DFT results

## elementary step CHC(CF2)O* + * → CHC(CF)O* + F* on Cu(111)
optB88-vdW//rev-vdW-DF2 results
remark: not checked against measurements
ΔE of reaction with adsorbates at infinite separation: -0.01 eV

## a-Si3N4 with an areal density of 4.3 per nm² for NH2 and 4.3 per nm² for NH, reaction N-H* + GeH4 → N-GeH3* + H2, slab cell with a surface area of 1.16 nm²
optB88-vdW//r2SCAN+rVV10 results
remark: not checked against measurements; its edge-sharing tetrahedra may be unusually reactive; one patch of a glass that a learned potential made; the slab has a lower form
final-state energy with products adsorbed, relative to reactants at infinite separation: -0.22 eV
reaction energy to the fully separated products, referenced to the separated reactants: -0.10 eV
byproduct desorption energy, E_des: 0.13 eV

## the reaction cyclo[CCH(O)CH2CH2CCHCH2CH2]* + O* → cyclo[CCH(O)CH2CH2CCHCH2CH]* + OH* on Rh(111)
r2SCAN+rVV10//rev-vdW-DF2 results
remark: not checked against measurements; the slab's lower magnetic state isn't used
ΔE of reaction with adsorbates at infinite separation: -0.15 eV

## conversion of Mo(NH)I4* and H* to Mo(NH)I3* and HI* on the mixed Mo–N termination of β-Mo2N(001)
rev-vdW-DF2 results
remark: this method puts whole depositions too far uphill; a pose with a barely broken bond is lower; close to its periodic image, so may depend on the cell's size; the program warned about an electronic state
ΔE of reaction with adsorbates at infinite separation: 1.09 eV

## step SiH4* + Cl* → SiH3* + HCl* on the Ni-terminated δ-Ni2Si(100) surface (axis setting b < a < c)
rev-vdW-DF2 results
remark: not checked against measurements
ΔE of reaction with adsorbates at infinite separation: 0.63 eV

## CHC* → CH* + C* on Si-terminated tetragonal MoSi2(112)
RPBE//rev-vdW-DF2 results
remark: not checked against measurements; the surface itself rearranges
ΔE of reaction with adsorbates at infinite separation: 0.65 eV

## amorphous SiBCN with 8% H (modelled as Si28B24N54C8H10), reaction Si-N + H2O → Si-OH + H-N of one molecule with one Si-N bond, at one 1.74 Å bond picked as typical, with the attacked Si bonded to 4 N, and the leaving N to 1 B and 2 Si at angles of 116° and 121° to the bond
r2SCAN on r2SCAN+rVV10 geometries results
remark: the same calculation in r2SCAN+rVV10 missed its lab check on reaction energies; the glass is a bond-switching model; other bonds change too; this glass's gap and easiest reactions may be those of defects; the attacked bond doesn't fully break
reaction energy ΔE referenced to the isolated molecule and the bare glass, negative if favorable: 0.90 eV

## elementary step *PO → *O + *P on the Si-terminated (111) surface of NiSi2
optB88-vdW//rev-vdW-DF2 results
remark: not checked against measurements
ΔE of reaction with adsorbates at infinite separation: 0.08 eV

## the reaction CH3NH2* → CH2NH2* + H* on Si-terminated HfSi(210) (axes b < c < a)
r2SCAN+rVV10//rev-vdW-DF2 results
remark: not checked against measurements
ΔE of reaction with adsorbates at infinite separation: 0.78 eV

## H-terminated GaN(0001) apart from the reaction site, reaction CH3* + H* → CH2* + H2(g) (elimination from an adsorbed fragment; the group's H leaves with the other site's H) at two neighbouring top atoms (Ga-CH3 and Ga-H), H coverage of 3/4 monolayer, surface supercell of 1.05 nm²
HSE06-D3(BJ)//r2SCAN+rVV10 results
remark: not checked against measurements
reaction energy to the separated products: 2.06 eV
reaction energy including product desorption, at the best site found: 1.93 eV
energy change of reaction up to the adsorbed products: 1.91 eV
E_des (product): 0.15 eV

## otherwise H-terminated Si(001)-(2×1), reaction Ge2H5* → GeH* + GeH4(g) (elimination from an adsorbed fragment; the group's GeH3 leaves with one of its own H atoms) at the two atoms of one dimer (Si-Ge2H5 and Si-H), lateral cell area of 2.36 nm²
rev-vdW-DF2//r2SCAN+rVV10 results
remark: not checked against measurements
reaction energy to the separated products: 1.46 eV
energy change of reaction up to the adsorbed products: 1.24 eV
E_des (product): 0.22 eV

## reaction Co(EtCp)2* → Co(cyclo[C(CHCH3)CHCHCHCH])(EtCp)* + H* on Co(0001)
optB88-vdW//rev-vdW-DF2 results
remark: this method puts whole depositions too far uphill
ΔE of reaction with adsorbates at infinite separation: -0.48 eV

## the reaction NHNH* → NHN* + H* on Mo(111)
RPBE//rev-vdW-DF2 results
remark: not checked against measurements
ΔE of reaction with adsorbates at infinite separation: -0.21 eV

## reaction Co(Cp)* + H* → Co* + CpH* on Co/Si-terminated CoSi(100)
optB88-vdW//rev-vdW-DF2 results
remark: this method puts whole depositions too far uphill
ΔE of reaction with adsorbates at infinite separation: 1.47 eV

## step in which adsorbed H2O and adsorbed Cl react to give adsorbed HCl and adsorbed OH on Ni(111)
optB88-vdW//rev-vdW-DF2 results
remark: not checked against measurements
ΔE of reaction with adsorbates at infinite separation: 1.18 eV

## AlH(CH3)Br* dissociation to AlHBr* + CH3* on Al3Ta(110)-Al
r2SCAN+rVV10//rev-vdW-DF2 results
remark: this method puts whole depositions too far uphill
ΔE of reaction with adsorbates at infinite separation: 0.79 eV

## the reaction Ru(acac)2(CO)2* → Ru(acac)(CO)2* + acac* on Al-terminated RuAl(100), acac: acetylacetonate
rev-vdW-DF2 results
remark: this method puts whole depositions too far uphill
ΔE of reaction with adsorbates at infinite separation: -2.04 eV

## amorphous HfSiO4, reaction Hf-O + H2 → Hf-H + H-O of one molecule with one Hf-O bond, at one 2.1 Å bond picked for a low transition state, with the attacked Hf bonded to 5 O, and the leaving O to 3 Hf at angles of 97° and 108° to the bond
r2SCAN on r2SCAN+rVV10 geometries results
remark: the same calculation in r2SCAN+rVV10 missed its lab check on reaction energies; a learned potential made the glass; the search is unsure in glasses with a metal; the attacked bond doesn't fully break
reaction energy ΔE referenced to the isolated molecule and the bare glass, negative if favorable: 1.02 eV

## reaction Al(dmap)I* → AlI* + dmap* on Al/Ni-terminated NiAl(110), dmap: 1-dimethylamino-2-propoxide
RPBE//rev-vdW-DF2 results
remark: this method puts whole depositions too far uphill
ΔE of reaction with adsorbates at infinite separation: 1.05 eV

## otherwise H-covered 4H-SiC(0001) with bilayer steps, reaction BH3(g) → BH2* + H* (dissociative adsorption; BH2 goes to the C atom and H to the Si atom) at an atom of a step's edge and the lower terrace's nearest (bare C and bare Si), 2.62 nm² cell
HSE06-D3(BJ)//r2SCAN+rVV10 results
remark: not checked against measurements
E(product) − E(separated reactants): -4.12 eV

## H atom transfer from adsorbed C2H6 to the Al-terminated Al3Ti(110) surface, leaving C2H5*
r2SCAN+rVV10//rev-vdW-DF2 results
remark: not checked against measurements
ΔE of reaction with adsorbates at infinite separation: 0.57 eV

## amorphous phase of Hf2Si2O5N2, reaction Hf-N + H2O → Hf-OH + H-N of one molecule with one Hf-N bond, at one 2.17 Å bond picked as typical, with the attacked Hf bonded to 3 N and 5 O, and the leaving N to 1 Si and 3 Hf at angles of 90°, 109° and 125° to the bond
PBE0-D3(BJ) on r2SCAN+rVV10 geometries results
remark: the same calculation in r2SCAN+rVV10 missed its lab check on reaction energies; a learned potential made the glass; other bonds change too; the search is unsure in glasses with a metal; the attacked bond doesn't fully break
reaction energy ΔE referenced to the isolated molecule and the bare glass, negative if favorable: 0.40 eV

## amorphous SiO2 with 4.1 OH per nm², reaction PhPO3H2 → C6H6O3P* + H* (by O-H scission, opening one of the surface's Si-O bonds; PhPO3H2 = phenylphosphonic acid), 1.45 nm² cell
optB88-vdW//r2SCAN+rVV10 results
remark: not checked against measurements; one patch of a glass that a learned potential made; the slab has a lower form
reaction energy from the separated reactants to the adsorbed products, with the surface annealed: -1.36 eV

## decomposition of chemisorbed or physisorbed CH3N(CH3)CH2CH2NCH3 to surface-bound CH3N(CH3)CH2CHNCH3 and H on Ni/Si-terminated NiSi(111)
RPBE//rev-vdW-DF2 results
remark: not checked against measurements
ΔE of reaction with adsorbates at infinite separation: -0.32 eV

## reaction Ti(N(CH3)2)2Cl* → Ti(N(CH3)2)2* + Cl* on Si-terminated C49-TiSi2(021) (axes a < c < b)
optB88-vdW//rev-vdW-DF2 results
remark: this method puts whole depositions too far uphill
ΔE of reaction with adsorbates at infinite separation: 0.03 eV

## amorphous HfO2 with 6.7 OH per 100 Å² of surface, reaction O-[C3H9Si]* + Hf(NMe2)4 → O-Hf(NMe2)3* + [C3H9Si]NMe2 (Hf(NMe2)4 = tetrakis(dimethylamido)hafnium) at a full inhibitor layer of methoxytrimethylsilane (bound by SiMe3(OMe) + H* → SiC3H9* + CH4O; 2.5 per nm²), slab cell with a surface area of 1.19 nm²
rev-vdW-DF2//r2SCAN+rVV10 results
remark: not checked against measurements; one patch of a glass that a learned potential made; other bonds change too
final-state energy with products adsorbed, relative to reactants at infinite separation: -0.09 eV
reaction energy to the fully separated products, referenced to the separated reactants: -0.12 eV

## otherwise clean Ge(001)-2×1, reaction SiH2* → Si* + H2(g) (elimination from an adsorbed fragment; the group's H leaves with one of its own H atoms) bridging neighbouring atoms of two dimers in one row (Ge and Ge), 2.56 nm² cell
r2SCAN+rVV10 results
remark: not checked against measurements
reaction energy to the separated products: 1.17 eV
energy change of reaction up to the adsorbed products: 1.10 eV
E_des (product): 0.07 eV

## surface reaction Ta((CH3)3CN)(NH)(ads) → Ta(NH)(ads) + (CH3)3CN(ads) on N-terminated ε-TaN(10-11)
RPBE//rev-vdW-DF2 results
remark: this method puts whole depositions too far uphill
ΔE of reaction with adsorbates at infinite separation: 0.21 eV

## clean ruthenium (0001) surface, reaction [C4H11O3P]* + Ru(dmbd)(CO)3 → [C4H11O3P]Ru(dmbd)(CO)2* + CO (Ru(dmbd)(CO)3 = tricarbonyl(2,3-dimethylbutadiene)ruthenium) at a full inhibitor layer of butylphosphonic acid (bound by BuPO3H2 → PC4H10O3* + ½ H2; 5.7 per nm²), less one molecule per cell,, slab cell with a surface area of 1.57 nm²
optB88-vdW//r2SCAN+rVV10 results
remark: not checked against measurements; a spectator ligand has slipped on or left its metal; the reference layer relaxed to a lower form
final-state energy with products adsorbed, relative to reactants at infinite separation: 2.03 eV
reaction energy to the fully separated products, referenced to the separated reactants: 2.02 eV

## porous organosilicate glass (SiCOH) with a CH3:Si ratio of 2:3 (Si27C18O45H54 model), reaction Si-CH3 + NH3 → Si-NH2 + CH4 of one molecule with one Si-CH3 bond, average of 3 typical bonds
r2SCAN+rVV10 results
remark: this method missed its lab check on reaction energies; the glass is a bond-switching model
final-state energy relative to the free reactant molecule and pristine glass (by-product in the gas phase, negative if exoergic): -0.68 eV

## Si30B8O72 model of borosilicate glass with four B for every 15 Si, reaction Si-O + HF → Si-F + H-O of one molecule with one Si-O bond, lowest among the bonds of this kind examined
rev-vdW-DF2 on r2SCAN+rVV10 geometries results
remark: the same calculation in r2SCAN+rVV10 missed its lab check on reaction energies; the glass is a bond-switching model
reaction energy ΔE referenced to the isolated molecule and the bare glass, negative if favorable: -0.80 eV

## reaction ScBr* → Sc* + Br* on Al/Sc-terminated Al3Sc(111) precovered with 13.8 Al per nm², lateral cell area: 1.16 nm²
r2SCAN+rVV10//rev-vdW-DF2 results
remark: this method puts whole depositions too far uphill
ΔE of reaction with adsorbates at infinite separation: 1.29 eV